Compound, Space group, Theory, Remark, Result
VIrGe, F-43m, DFT-r2SCAN, -, hole mass (harmonic mean over directions) 0.809 m_e
monoclinic BaSn2Te3, No. 15, DFT-r2SCAN, doubtful, hole mass (harmonic mean over directions) 0.712 m_e
monoclinic Sr5BaO6, No. 12, HLE17, doubtful, hole mass (harmonic mean over directions) 1.397 m_e
monoclinic Sr5MgSe6, No. 12, r2SCAN+D4, -, hole mass (harmonic mean over directions) 0.460 m_e
trigonal ordered Ga0.125Al0.875P, No. 156, DFT-r2SCAN, -, hole mass (harmonic mean over directions) 0.432 m_e
trigonal Ca2OsO6, No. 147, DFT-PBEsol, doubtful, hole mass (harmonic mean over directions) 2.271 m_e
orthorhombic Ca6HfSe5S3, No. 42, r2SCAN+D3(BJ), -, hole mass (harmonic mean over directions) 0.552 m_e; highest zone-centre vibration of the computed cell 288.3 cm⁻¹
LiTaIrAl, F-43m, r2SCAN+D3(BJ), -, hole mass (harmonic mean over directions) 0.292 m_e